Simulation summary

At the PBE level, CeScSbH [I4/mmm] shows a volume of 20.9 Å³/atom.